Calculated properties

the aqueous oxidation of the Ge-Ge bond of Ge(OH)3-GeH3 (a cluster model of germanium) by peracetic acid, 3 further explicit waters, etchant at 1 mol/L, multistep oxidation
functional: B3LYP-D4/C-PCM
remark: this method missed its lab check; ωB97M-V's barriers for Ge and SiGe are far above those from measured etch rates
free energy rise between the two structures that determine the ωB97M-V barrier (25 °C): 90.7 kJ mol⁻¹